DFT results

We ran GGA-PBEsol on a single Ru adatom on the Cu_0.75Ti_0.25 top layer of Cu(111) (remark: not checked against measurements; the program warned about an electronic state; the added element's arrangement is assumed) and found that its ΔE_hop, easy direction is 0.866 eV.
We ran HSE06//r2SCAN+rVV10 on a single Al adatom on monolayer WSe₂ under 3% of biaxial tension (remark: the same calculation in r2SCAN+rVV10 missed its lab check on barriers; the program warned about an electronic state; may depend on the cell and k-mesh) and found that its ΔE_hop, easy direction is 0.332 eV.
When a single Au adatom on bare rutile TiO2(110) is calculated with rev-vdW-DF2 (remark: the same calculation in r2SCAN+rVV10 missed its lab check on barriers; depends on the slab's thickness), the ΔE_hop, easy direction is 0.190 eV.
When a single Mg adatom on the Pd(111) surface is calculated with GGA-PBEsol (remark: the same calculation in r2SCAN+rVV10 missed its lab check on barriers), the ΔE_hop, easy direction is 0.087 eV.